[r2SCAN+rVV10] MgSO4 (magnesium sulphate) (R-3): E_form = -2.00 eV/atom; vs expt.: MgSO4 (orthorhombic): formation enthalpy = -1284.9 kJ/mol (298 K)
[r2SCAN+U] K5NiGe2O8 (P-1): E_form = -1.76 eV/atom
[r2SCAN+rVV10] LiGa2BrCl6 (Cc): E_form = -1.46 eV/atom
[r2SCANh] Ra2YBiO6 (Fm-3m): E_form = -2.61 eV/atom
[r2SCAN] TiTaN2 (P6_3/mmc), without spin polarization: E_form = -1.48 eV/atom
[r2SCAN+U+rVV10] NiMn12Cl20F6 (P-3): E_form = -1.85 eV/atom
[r2SCAN] Er2NiSb2 (R3m): E_form = -1.13 eV/atom
[r2SCAN+U] K3FeF6 (I4/m): E_form = -2.94 eV/atom